| Formula | Space group | System | Theory | Result |
|---|---|---|---|---|
| tetragonal Ru2Al3 | I4/mmm, No. 139 | La atom occupying an Al lattice site, most stable of the symmetry-inequivalent sites | DFT (r2SCAN) | La Bader charge 0.92 e; μ(La) 0 μ_B; V_rel 17.2 Å³; d_min(La-Ru) 2.74 Å; d_min(La-Al) 2.93 Å |
| A-La2O3 | - | Ge–Ge defect pair (Ge_La–Ge_La), defect charge -2, O site with CN = 4, host d(O–La) = 2.37–2.45 Å | DFT (r2SCAN) | La Bader charge (one atom, 6.5 Å from the defect center) 2.08 e |
| orthorhombic RhSi | Pnma, No. 62 | vacancy-assisted La migration, substitutional on the Si site, paired with a Si vacancy, b < a < c setting | DFT (r2SCAN) | Bader charge on La at the saddle point 1.28 e; μ(La) at the transition state 0 μ_B; transition-state relaxation volume 16.5 Å³; closest La-Rh contact in the saddle-point configuration 2.51 Å; closest La-Si contact in the saddle-point configuration 2.90 Å |